r²SCAN predicts that the (001) face of Al2 Co1 Mn1 (space group P4/mmm) (Mn termination above Al) has a workfunction of 3.60 eV.
r²SCAN predicts that the (011) surface of HfZr2NiIr2Ga3 (space group Amm2) (ending in Ir over Zr) has a workfunction of 4.04 eV.
Experiment gives W (Im-3m) a work function of 5.25 eV ((110) face, clean surface before Cs exposure). r²SCAN predicts that the (110) face of A15 W (a half layer of W termination above W) has a workfunction of 4.63 eV.
r²SCAN gives the (001) face of Al3 La2 Mg1 Pd4 (space group P-4m2) (a half layer of Pd termination above La) a workfunction of 3.15 eV.
r²SCAN gives the (001) surface of WMoFeB2 (space group Imm2) (ending in Mo over W) a workfunction of 4.67 eV.
r²SCAN gives the (001) face of Ca3 Ga5 (space group Cmcm) (CaGa termination above Ca) a workfunction of 3.21 eV.
r²SCAN predicts that the (11-20) surface of Zr6FeTe2 (space group P-62m) (ending in Zr over 2 Zr) has a workfunction of 3.21 eV.
r²SCAN predicts that the (010) surface of Sc2RhB6 (space group Pbam) (ending in B over B) has a workfunction of 5.13 eV.